First-principles data

At the WC level, Ni3Ga [Fm-3m] shows an energy of formation of -0.27 eV per atom.
According to Stillinger-Weber (force field), Zn2HgCdTe4 [Pmm2] (Pm order with 62% unlike pairs) has an energy relative to the Pm order with 46% unlike pairs of 1.217 meV/atom.
At the r²SCAN level, Pb2HgMgAs4 [I-4] (+1% biaxial strain in the (001) plane, other dimensions held) shows an energy relative to the unstrained cell of 1.832 meV/atom and a mean in-plane stress, positive in tension of 0.993 GPa.
According to r²SCAN, Sc5BiSe4 [Immm] (-1% biaxial strain in the (001) plane) has a density of states within about 0.2 eV of the Fermi level of 0.560 states/eV per atom, an energy relative to the unstrained cell of 1.972 meV/atom and a mean in-plane stress, positive in tension of -1.520 GPa.